| Crystal | Space group | System | Theory | Remark | Result |
|---|---|---|---|---|---|
| orthorhombic W3VCN | Imm2 | - | LDA (VWN) | - | density of states within about 0.2 eV of the Fermi energy 0.411 states/eV per atom |
| cubic Ca2PdAu | Fm-3m | +0.5% isotropic strain within the (110) plane | MS2 | - | density of states within about 0.2 eV of the Fermi energy 0.445 states/eV per atom; mean Fermi speed 7.176 10⁵ m/s; energy difference ΔE with respect to the unstrained lattice 0.338 meV per atom; average in-plane normal stress (+ tensile, − compressive) 0.450 GPa |
| rhombohedral GaAlNAs | R3m | +2.4% shear, axes [0001] and [11-20] | HSE | - | density of states within about 0.2 eV of the Fermi energy 0.112 states/eV per atom |
| SrCaMg4Al2Sn2 | Amm2 | - | LDA | - | density of states within about 0.2 eV of the Fermi energy 0.284 states/eV per atom |
| SnPtS3Te | P3m1 | - | LDA (VWN) | - | density of states within about 0.2 eV of the Fermi energy 0.286 states/eV per atom |
| rhombohedral V2Mo3 | R-3m | - | r²SCAN+SOC | - | density of states within about 0.2 eV of the Fermi energy 0.583 states/eV per atom |
| alpha′-Ag3In | Pm-3m | +1.8% shear strain between [110] and [001] | LDA | - | density of states within about 0.2 eV of the Fermi energy 0.308 states/eV per atom; mean Fermi speed 11.90 10⁵ m/s; energy difference ΔE with respect to the unstrained lattice 0.093 meV per atom; shear stress σs 0.388 GPa |
| rhombohedral Y2NO | R-3m | - | r²SCAN | - | density of states within about 0.2 eV of the Fermi energy 0.245 states/eV per atom; mean Fermi speed 8.035 10⁵ m/s; ħω_p (directional average) 5.842 eV; free-carrier plasma energy in the ab plane 6.038 eV; intraband plasma energy for polarisation parallel to the c axis 5.428 eV; direction-averaged ρλ 12.81 10⁻¹⁶ Ω m² |
| ScRuGa | P-62m | - | GGA-PBEsol | - | density of states within about 0.2 eV of the Fermi energy 0.561 states/eV per atom; G_VRH 60.24 GPa; VRH Young's modulus 159.5 GPa; second-order elastic constant C11 239.6 GPa; second-order elastic constant C12 130.3 GPa; second-order elastic constant C13 104.5 GPa |
| MgNiPd2 | P4/mmm | - | rVV10 | doubtful | density of states within about 0.2 eV of the Fermi energy 0.802 states/eV per atom; mean Fermi speed 3.107 10⁵ m/s |
| tetragonal AgLaSn | P4/nmm | - | HISS+SOC | - | density of states within about 0.2 eV of the Fermi energy 0.224 states/eV per atom |
| AuCd-type MoIr | - | -1% [001] uniaxial strain | r²SCAN+SOC | - | density of states within about 0.2 eV of the Fermi energy 0.663 states/eV per atom; mean Fermi speed 5.560 10⁵ m/s; energy difference ΔE with respect to the unstrained lattice 2.395 meV per atom; stress along the uniaxial loading direction (positive for tension) -4.995 GPa |
| cubic ZrCoNiZn | F-43m | -0.5% [111] uniaxial strain | r²SCAN | - | density of states within about 0.2 eV of the Fermi energy 0.813 states/eV per atom; mean Fermi speed 3.114 10⁵ m/s; energy difference ΔE with respect to the unstrained lattice 0.220 meV per atom; stress along the uniaxial loading direction (positive for tension) -1.063 GPa |
| monoclinic InAl3N3As | Pm | at 4 GPa | r²SCAN | - | density of states within about 0.2 eV of the Fermi energy 0.044 states/eV per atom |
| hexagonal TaWCN | P-6m2 | - | r²SCAN | - | density of states within about 0.2 eV of the Fermi energy 0.151 states/eV per atom |
| YZnGa | P63mc | at 4 GPa | LDA | - | density of states within about 0.2 eV of the Fermi energy 0.154 states/eV per atom |